DFT results

crystal	space group	system	theory	adsorption height of F relative to the highest film atom [angstrom]	shortest F–Nb adsorbate–substrate distance [angstrom]
Nb	Im-3m	isolated 0.7 nm thick (110) slab, thickness: 3 atomic layers, adsorbate: F (ordered, top side only), coverage: 6.4 atoms/nm²	r2SCAN meta-GGA	1.39	2.22